Q: What does r2SCAN+rVV10 give for PdSeSnTe3 (No. 156) ((0001) biaxial strain, ε = +1.5%)?
A: The density of states within about 0.2 eV of the Fermi energy is 0.395 states/eV per atom.

Task: estimate the rSCAN result for SSbSc4SeTe (No. 10).
Answer: density of states within about 0.2 eV of the Fermi energy 0.487 states/eV per atom

Q: What does DFT-PBEsol give for Ge3Mo2 (No. 12)?
A: The density of states within about 0.2 eV of the Fermi energy is 0.500 states/eV per atom.

Task: estimate the DFT-PBEsol result for C2Si5Sn3 (No. 8) (+1% uniaxial deformation along [010]).
Answer: density of states within about 0.2 eV of the Fermi energy 0.189 states/eV per atom

Task: estimate the DFT-r2SCAN result for Ta2NiAs (P21/m) (+2% biaxial strain in the (100) plane, other dimensions held).
Answer: density of states within about 0.2 eV of the Fermi energy 0.509 states/eV per atom, E(ε) − E(0) 17.60 meV per atom and average in-plane stress (σ_xx + σ_yy)/2 (tensile > 0) 8.924 GPa

Q: What does DFT-r2SCAN give for Se6SnTaZr (No. 8) (same cell size and shape as ZrTaSnS6)?
A: The density of states within about 0.2 eV of the Fermi energy is 0.214 states/eV per atom.

Q: What does DFT-PBEsol give for Ag2AuPt (No. 166) (+2.4% uniaxial deformation along [0001])?
A: The density of states within about 0.2 eV of the Fermi energy is 0.338 states/eV per atom, the Fermi-surface average of v_F is 9.630 10⁵ m/s and the axial stress under uniaxial loading (tensile positive) is 4.080 GPa.

Q: What does DFT-r2SCAN give for NbTi3 (No. 59)?
A: The density of states within about 0.2 eV of the Fermi energy is 1.180 states/eV per atom.

Task: estimate the DFT-HSE06 result for Zr2W2N3 (C2/m) (-1.6% uniaxial strain along [100]).
Answer: density of states within about 0.2 eV of the Fermi energy 0.180 states/eV per atom, E(ε) − E(0) 3.107 meV per atom and axial stress under uniaxial loading (tensile positive) -5.369 GPa

Task: estimate the DFT-r2SCAN result for Ta4Mo3 (I4/mmm) (-2% uniaxial strain along [100]).
Answer: density of states within about 0.2 eV of the Fermi energy 0.783 states/eV per atom, E(ε) − E(0) 4.927 meV per atom and axial stress under uniaxial loading (tensile positive) -5.242 GPa

Q: What does HISS give for Ir2Co3PtAl2 (Pmmm) (-0.5% biaxial strain in the (001) plane)?
A: The density of states within about 0.2 eV of the Fermi energy is 0.223 states/eV per atom, the electron spin polarization in an energy window around E_F is -19.59 % and the largest atomic spin magnetic moment is 2.188 μ_B.

Task: estimate the DFT-PBEsol result for C2CaMn2 (No. 70) (spin-unpolarized).
Answer: density of states within about 0.2 eV of the Fermi energy 1.103 states/eV per atom and energy difference ΔE with respect to the ferromagnetically initialised state 37.04 meV per Mn atom

Q: What does DFT-HSE06 give for CoP2U (No. 129) (+3% [001] uniaxial strain, lateral dimensions fixed)?
A: The density of states within about 0.2 eV of the Fermi energy is 0.385 states/eV per atom, the electron spin polarization in an energy window around E_F is -11.17 % and the largest atomic spin magnetic moment is 1.852 μ_B.

Task: estimate the DFT-PBEsol result for AsCa (No. 194) (atoms initially in the NiAs-type arrangement).
Answer: density of states within about 0.2 eV of the Fermi energy 0.699 states/eV per atom, Fermi-surface average of v_F 5.012 10⁵ m/s and ΔE relative to P-62m 296.3 meV per atom

Q: What does mBEEF give for Ga3Pt4Y2Zn (No. 115) (-1.2% uniaxial deformation along [110])?
A: The density of states within about 0.2 eV of the Fermi energy is 0.394 states/eV per atom, the E(ε) − E(0) is 1.251 meV per atom and the axial stress under uniaxial loading (tensile positive) is -1.709 GPa.

Q: What does optB88-vdW give for AuGa4Sb (No. 166)?
A: The density of states within about 0.2 eV of the Fermi energy is 0.406 states/eV per atom.

Q: What does DFT (LDA) give for Nb3TaTi4 (No. 123) (same cell size and shape as Nb3TaMo4)?
A: The density of states within about 0.2 eV of the Fermi energy is 1.850 states/eV per atom.

Task: estimate the rMS-RPBEl result for Al3Cu2Eu (No. 191) (remark: doubtful).
Answer: density of states within about 0.2 eV of the Fermi energy 1.066 states/eV per atom

Task: estimate the SCAN+rVV10 result for Pb7SiSn2 (No. 8).
Answer: density of states within about 0.2 eV of the Fermi energy 0.193 states/eV per atom

Task: estimate the N12 result for Ir6MnMo (No. 187) (remark: not the ground state).
Answer: density of states within about 0.2 eV of the Fermi energy 0.853 states/eV per atom, electron spin polarization in an energy window around E_F 45.50 % and largest atomic spin magnetic moment 2.580 μ_B

Q: What does PBEsol+U give for rutile O2V (+1.5% [110]/[001] shear strain)?
A: The density of states within about 0.2 eV of the Fermi energy is 0.541 states/eV per atom, the electron spin polarization in an energy window around E_F is 100 % and the largest atomic spin magnetic moment is 1.181 μ_B.

Q: What does DFT-PBEsol give for CSi7 (No. 6)?
A: The density of states within about 0.2 eV of the Fermi energy is 0.093 states/eV per atom.

Task: estimate the BLYP result for SiC (P-4m2).
Answer: density of states within about 0.2 eV of the Fermi energy 0.265 states/eV per atom

Task: estimate the BEEF-vdW result for HfScZr6 (No. 187).
Answer: density of states within about 0.2 eV of the Fermi energy 0.755 states/eV per atom

Q: What does AM05 give for HfInPt (No. 189)?
A: The density of states within about 0.2 eV of the Fermi energy is 0.287 states/eV per atom.

Task: estimate the DFT-HSE06 result for CoSc2Ta (No. 44) ((010) biaxial strain, ε = +1%).
Answer: density of states within about 0.2 eV of the Fermi energy 0.452 states/eV per atom, Fermi-surface average of v_F 4.552 10⁵ m/s, E(ε) − E(0) 3.020 meV per atom and average in-plane stress (σ_xx + σ_yy)/2 (tensile > 0) 2.640 GPa

Q: What does DFT-r2SCAN give for Ag3Ru4 (No. 166) ((0001) biaxial strain, ε = -1%)?
A: The density of states within about 0.2 eV of the Fermi energy is 0.948 states/eV per atom, the E(ε) − E(0) is 4.556 meV per atom and the average in-plane stress (σ_xx + σ_yy)/2 (tensile > 0) is -4.755 GPa.

Task: estimate the DFT-r2SCAN result for Ga3Ir2Mg2 (No. 12) ((001) biaxial strain, ε = +2.4%).
Answer: density of states within about 0.2 eV of the Fermi energy 0.377 states/eV per atom and average in-plane stress (σ_xx + σ_yy)/2 (tensile > 0) 3.066 GPa

Task: estimate the DFT-PBEsol result for B11 CuTi (+0.75% [001]/[100] shear strain).
Answer: density of states within about 0.2 eV of the Fermi energy 0.602 states/eV per atom, Fermi-surface average of v_F 3.915 10⁵ m/s, E(ε) − E(0) 0.240 meV per atom and τ_shear 0.726 GPa

Q: What does DFT-r2SCAN give for CrFTe2 (No. 166)?
A: The density of states within about 0.2 eV of the Fermi energy is 0.348 states/eV per atom, the Fermi-surface average of v_F is 3.842 10⁵ m/s, the electron spin polarization in an energy window around E_F is 65.05 % and the largest atomic spin magnetic moment is 3.316 μ_B.

Task: estimate the OFR2 result for Au2Cu4Sn3 (No. 12).
Answer: density of states within about 0.2 eV of the Fermi energy 0.298 states/eV per atom

Task: estimate the MS-PBEl result for C2HfV2 (No. 166).
Answer: density of states within about 0.2 eV of the Fermi energy 0.365 states/eV per atom